Task: estimate the r2SCAN+rVV10//rev-vdW-DF2 result for the reaction Ti(N(CH3)2)4* → Ti(CH3NCH2)(N(CH3)2)3* + H* on Si-terminated C49-TiSi2(021) (axes a < c < b) (remark: this method puts whole depositions too far uphill).
Answer: surface reaction energy ΔE, each adsorbate in its own cell -0.81 eV

Task: estimate the transition-state theory on HSE06-D3(BJ)//r2SCAN+rVV10 result for the reaction O-H* + Ru(EtCp)2 → O-Ru(EtCp)* + EtCpH (Ru(EtCp)2 = bis(ethylcyclopentadienyl)ruthenium) at a full inhibitor layer of (dimethylamino)dimethyl(octyl)silane (bound by SiMe2(nOct)(NMe2) + H* → SiC10H23* + C2H7N; 0.7 per nm²) on methyl-functionalized amorphous SiO₂ (model of SiOCH) with 2.8 Si-CH₃/nm² and 1.4 OH/nm² (in-plane cell area 1.45 nm², pressure of the gas 10 Pa) (remark: not checked against measurements; one patch of a glass that a learned potential made; the slab may have a lower form; with estimated vibrations).
Answer: activation energy of the reaction from the adsorbed state, from the local Arrhenius slope at 250 °C 2.40 eV, base-10 logarithm of the unimolecular rate constant from the adsorbed state in s⁻¹ at 250 °C -10.0, log10 of the rate constant of the reverse reaction in s⁻¹ at 250 °C 8.0, Ea for desorption of the gaseous product (Arrhenius, 250 °C) 1.39 eV, log10(k_des/s⁻¹) of the gaseous product at 250 °C 5.8 and log10 of the probability of reaction per gas-surface collision at 250 °C -24.4

Q: What does CCSD(T)//ωB97X-D3(BJ) give for the gas-phase dissociative ionization e⁻ + NMe2Pr → nPr + NMe2⁺ + 2 e⁻ (parent molecule: N,N-dimethylpropylamine) (remark: a ground state's spin is unsure; the ion is taken intact, though it has a lower isomer)?
A: The 0 K thermochemical limit for the reaction is 12.27 eV.

Q: What does B2GP-PLYP-D3(BJ)//ωB97X-D3(BJ) give for dissociative electron attachment to gas-phase GeH₂Cl yielding GeHCl⁻ + H (remark: not checked against measurements)?
A: The 0 K thermochemical limit for the reaction is 0.61 eV.